Computed values

formula  symmetry  theory  lowest optical phonon at the zone centre (negative if imaginary) [cm⁻¹]
Sr3HgSb2O9  P-3m1  PET-OMat-S (machine-learned potential)  -177.8
NiAg2CuSn4  C2/m, #12  SevenNet-l3i5 (machine-learned potential)  37.98